Q: What does rev-vdW-DF2 give for RuCl2 adsorbed on CsCl-type RuSi(110) with Ru/Si termination?
A: The minimum bond length from adsorbed-species ruthenium to surface silicon is 2.29 angstrom, the shortest Ru(adsorbate)–Ru(surface) bond length is 2.81 angstrom, the minimum bond length from adsorbed-species chlorine to surface ruthenium is 2.48 angstrom and the d(Ru–Cl) in the adsorbate is 2.31 angstrom.